Compound, Space group, Case, Functional, Remark, Result, experiment
"WS2 (2H, freestanding monolayer, 2% biaxial tension) with S in place of one W atom", -, -, dielectric-dependent range-separated hybrid r²SCAN, such values missed their lab check, ε(0/+) − E_v 0.32 eV; E_c − ε(0/+) 2.10 eV; (+1/0) charge transition level relative to the vacuum level -6.00 eV; ε(-/0) − E_v 1.79 eV; E_c − ε(-/0) 0.63 eV; (0/-1) charge transition level relative to the vacuum level -4.53 eV, -
an adatom of N on free-standing monolayer h-BN, -, -, r²SCAN+rVV10 + spin-orbit coupling, such values missed their lab check, ε(0/+) − E_v -0.18 eV; (+1/0) charge transition level relative to the vacuum level -6.22 eV; ε(-/0) − E_v 2.00 eV; (0/-1) charge transition level relative to the vacuum level -4.05 eV, -
wurtzite AlN, P63mc, Co on Al's site, r²SCAN with HSE06 band edges, less sure for a partly filled d or f shell; the host's gap may be too narrow; this method missed its lab check, ε(+/2+) − E_v 0.52 eV; E_c − ε(+/2+) 5.07 eV; ε(0/+) − E_v 1.18 eV; E_c − ε(0/+) 4.41 eV; ε(-/0) − E_v 2.48 eV; E_c − ε(-/0) 3.11 eV, -
4H-SiC, P63mc, "interstitial Ti, net spin 3 μB at charge +1 and 2 μB at charge 0", r²SCAN, the spin is unsure; this method missed its lab check, ε(0/+) − E_v 2.31 eV; E_c − ε(0/+) 0.30 eV, -
free-standing 2H-MoS2 monolayer with B at the S site, -, -, dielectric-dependent range-separated hybrid r²SCAN, such values missed their lab check, ε(0/+) − E_v 0.21 eV; E_c − ε(0/+) 2.54 eV; (+1/0) charge transition level relative to the vacuum level -6.45 eV; ε(-/0) − E_v 1.19 eV; E_c − ε(-/0) 1.57 eV; (0/-1) charge transition level relative to the vacuum level -5.47 eV, -
β-Ga2O3, C2/m, interstitial Mg, DD-RSH-CAM + a hydrogenic model with r²SCAN's band mass, a lower state may be missing; the host's gap may be too wide; this method missed its lab check, ε(+/2+) − E_v 5.62 eV; E_c − ε(+/2+) 0.12 eV; ε(0/+) − E_v 5.71 eV; E_c − ε(0/+) 0.03 eV, -
Na adatom on a freestanding 1T-phase SnS2 monolayer, -, -, HSE06, depends on the cell's size; such values missed their lab check, ε(-/0) − E_v 2.68 eV; E_c − ε(-/0) -0.16 eV; (0/-1) charge transition level relative to the vacuum level -4.76 eV, -
monoclinic HfO2, P21/c, "interstitial Rh, net spin 1 μB at charge +4 and 0 μB at charge +3", HISS, an unsure charge correction; the host itself traps this carrier about as well; this method missed its lab check, ε(3+/4+) − E_v 0.48 eV; E_c − ε(3+/4+) 6.10 eV, -
an extra Al atom in organosilicate glass (SiCOH) with CH2 as a quarter of its bridges, -, mean over cells' lowest sites, HSE06 on r²SCAN geometries, not checked against measurements; the glass is a bond-switching model, ε(+/3+) − E_v 0.85 eV; ε(0/+) − E_v 4.53 eV, -
"tin interstitial in hydrogenated silicon nitride glass (SiN:H), 20 at.% hydrogen", -, "most stable site in each amorphous cell, cell-averaged", r²SCAN, not checked against measurements; the glass is a bond-switching model; the guest binds to a flaw of the glass in some cells, ε(0/2+) − E_v 1.48 eV, -
GaInZnO₄, R3m, K substituting for Zn, DD-RSH-CAM, a lower state may be missing; the host's gap may be too wide; this method missed its lab check, ε(-/0) − E_v 2.05 eV; E_c − ε(-/0) 2.42 eV, -
α-quartz SiO2, P3_221, silver-on-silicon substitution (AgSi), HSE06, less sure for a partly filled d or f shell; the host's gap may be too narrow, ε(3-/2-) − E_v 6.57 eV; E_c − ε(3-/2-) 1.26 eV, -
wurtzite GaN, P6_3mc, "rhodium-on-gallium substitution (RhGa), ground-state structure at each charge state q", r²SCAN, not checked against measurements, "ε(0/+) − E_v 1.10 eV; ∂(ε(+1/0) − E_VBM)/∂P 4 meV/GPa; d(E_C − E_T)/dp, +1/0 level 32 meV/GPa", -
ZB GaAs, -, "titanium-on-gallium substitution (TiGa), ground-state structure at each charge state q", HSE06, -, "ε(0/+) − E_v 0.29 eV; ∂(ε(+1/0) − E_VBM)/∂P 5 meV/GPa; d(E_C − E_T)/dp, +1/0 level 112 meV/GPa", "GaAs (F-43m): defect level above the valence band = 0.6 eV (for Ti, donor, substitutional, DLTS)"
arsenic atom replacing indium in a free-standing InSe monolayer, -, -, dielectric-dependent range-separated hybrid r²SCAN, a charge is only barely stable; such values missed their lab check, ε(2-/-) − E_v 3.16 eV; E_c − ε(2-/-) 0.01 eV; (-1/-2) charge transition level relative to the vacuum level -3.78 eV, -
interstitial Se inside the layer in free-standing monolayer MoSSe (Janus 2H), -, -, r²SCAN+rVV10, the same atoms are lower as another defect; such values missed their lab check, ε(+/2+) − E_v -0.25 eV; E_c − ε(+/2+) 1.92 eV; (+2/+1) charge transition level relative to the vacuum level -6.13 eV; ε(0/+) − E_v 0.40 eV; E_c − ε(0/+) 1.26 eV; (+1/0) charge transition level relative to the vacuum level -5.48 eV, -
alpha-Al2O3, R-3c, carbon-on-aluminum substitution (CAl), DD-RSH-CAM, an unsure finite-size correction; the host's gap may be too wide; this method missed its lab check, ε(5-/4-) − E_v 7.94 eV; E_c − ε(5-/4-) 2.04 eV, -
Cl replacing one S atom in isolated 1L puckered GeS, -, -, r²SCAN+rVV10 + spin-orbit coupling, the same atoms are lower as another defect; such values missed their lab check, ε(0/+) − E_v 0.95 eV; E_c − ε(0/+) 1.00 eV; (+1/0) charge transition level relative to the vacuum level -4.38 eV; ε(-/0) − E_v 1.32 eV; E_c − ε(-/0) 0.64 eV; (0/-1) charge transition level relative to the vacuum level -4.02 eV, -
zinc-blende AlAs, F-43m, H on As's site, r²SCAN with HSE06 band edges, -, ε(0/2+) − E_v 0.91 eV; E_c − ε(0/2+) 1.18 eV, -
beta-Si3N4, P6_3/m, "complex formed by silicon on the nitrogen site and an oxygen interstitial (Si_N–O_i), ground-state structure at each charge state q", r²SCAN, not checked against measurements, "ε(3-/-) − E_v 4.20 eV; ∂(ε(-1/-3) − E_VBM)/∂P -17 meV/GPa; d(E_C − E_T)/dp, -1/-3 level 32 meV/GPa", -
zinc-blende InSb, F-43m, interstitial Cu, r²SCAN+rVV10 with HSE06 band edges + a hydrogenic model with r²SCAN's band mass, "an unsure finite-size correction; a lower state may be missing; spin-orbit coupling matters here, and is left out; less sure for a partly filled d or f shell; this method missed its lab check", ε(0/+) − E_v 0.36 eV; E_c − ε(0/+) 0.00 eV, -
HfZrO4, P2_1, "boron-on-zirconium substitution (BZr), alloy with ordered site occupancies", DD-RSH-CAM, this method missed its lab check, ε(0/3+) − E_v 1.81 eV; E_c − ε(0/3+) 4.93 eV; ε(-/0) − E_v 1.82 eV; E_c − ε(-/0) 4.92 eV, -
CuAu-ordered GaAlAs2, P-4m2, "phosphorus-on-aluminum substitution (PAl), alloy with ordered site occupancies", r²SCAN with HSE06 band edges, a charge may not be stable, ε(-/0) − E_v 1.77 eV; E_c − ε(-/0) 0.08 eV, -
interstitial selenium atom inside an isolated WSe2 monolayer (2H polytype) with both in-plane lattice constants expanded by 4%, -, -, dielectric-dependent range-separated hybrid r²SCAN, such values missed their lab check, ε(+/2+) − E_v -0.03 eV; E_c − ε(+/2+) 1.98 eV; (+2/+1) charge transition level relative to the vacuum level -5.87 eV, -